Q: What does an independent-particle absorption spectrum (r2SCAN, shifted to HSE06's gap) give for rhombohedral CsAsF6 (space group #148) (gap: HSE06, wavelength: 150, thickness: 500)?
A: The calculated height of the onset of absorption above the band gap is 0.51 eV, the spread of the onset of absorption between polarisations is 0.28 eV, the absorption coefficient at 150 nm is 0.00 per μm, the limiting solar efficiency of a film 500 nm thick is 0.0 %, the refractive index at 150 nm is 1.60 and the birefringence at 150 nm is 0.002.

Task: estimate the an independent-particle absorption spectrum (r2SCAN, shifted to HSE06's gap) result for monoclinic RhSbAs (space group #14) (gap: HSE06, wavelength: 589, thickness: 500).
Answer: calculated height of the onset of absorption above the band gap 0.19 eV, refractive index at 589 nm 5.02 and birefringence at 589 nm 0.898

Task: estimate the an independent-particle absorption spectrum (PBE, shifted to HSE06's gap) result for GaSF (space group P-6m2) (gap: HSE06, wavelength: 589, thickness: 500).
Answer: calculated height of the onset of absorption above the band gap 0.06 eV, spread of the onset of absorption between polarisations 0.78 eV, absorption coefficient at 589 nm 1.34 per μm and limiting solar efficiency of a film 500 nm thick 20.9 %

Q: What does an independent-particle absorption spectrum (r2SCAN+rVV10, shifted to HSE06's gap) give for orthorhombic AgTlTe (space group #62) (gap: HSE06, wavelength: 589, thickness: 500)?
A: The calculated height of the onset of absorption above the band gap is 0.23 eV, the refractive index at 589 nm is 4.96 and the birefringence at 589 nm is 0.765.